Computed values

LDA gives Ga5N3P2 (No. 160) (remark: doubtful: it includes the strain energy of another functional's geometry) an enthalpy of formation of -0.4 eV per atom. r²SCAN+rVV10 gives Zr2AuZn (Cmmm) an enthalpy of formation of -0.4 eV per atom.